Compound	Space group	System	Method	Remark	Result
trigonal Ti3S2Te4	P3m1, no. 156	pressurized to 2 GPa	r2SCAN	doubtful: the average over energy may be far from the value at the Fermi level itself, and can even change the other way	average DOS within approximately ±0.2 eV of the Fermi level 0.391 states/eV per atom
tetragonal ZrTiCo2Cu2In2	P-4m2, no. 115	biaxially strained by -0.8% in the (110) plane	r2SCAN+SOC	-	average DOS within approximately ±0.2 eV of the Fermi level 0.880 states/eV per atom; strain energy E_s 1.025 meV atom⁻¹; mean in-plane stress σ_∥ (positive = tensile) -1.283 GPa
Cu2ZnSiO4	I-4	-	r2SCAN+D3(BJ)	-	average DOS within approximately ±0.2 eV of the Fermi level 0.538 states/eV per atom
rhombohedral Ga2Al2P3Sb	R3m, no. 160	-	r2SCAN	-	calculated smallest direct gap 0.430 eV
CrRe3Fe2Al2	Fmmm	-	optB88-vdW	doubtful: it includes the strain energy of another functional's geometry	Cr2FeAl–Re2FeAl mixing energy (Pmmm endmembers as reference) 1.208 meV atom⁻¹
cubic ZrFeRhGa	F-43m, no. 216	pressurized to 12 GPa	LDA	-	lowest zone-centre optic mode frequency (negative when imaginary) 218.2 cm^-1
half-Heusler MgCuSb	F-43m, no. 216	in the MgRhSb lattice	HISS	without LO-TO splitting	highest phonon wavenumber at q = 0 (without LO–TO splitting) 212 cm^-1
rhombohedral Ba3NiO4	R-3c, no. 167	-1.2% uniaxial deformation along [11-20]	HSEsol	-	cell volume per atom 17.7 Å³ per atom
orthorhombic LiTlBr2	Cmcm, no. 63	-	LDA	without LO-TO splitting	highest phonon wavenumber at q = 0 (without LO–TO splitting) 375 cm^-1
rhombohedral GaAl3P3Sb	R3m, no. 160	-	optPBE-vdW	-	ΔE_f -0.48 eV atom⁻¹
orthorhombic CuSn5	Cmmm, no. 65	in the AgSn5 lattice	r2SCAN	-	lowest zone-centre optic mode frequency (negative when imaginary) -72.19 cm^-1
monoclinic TiReSn2S8	C2/m, no. 12	-	HSE06	-	ΔE_f -0.57 eV atom⁻¹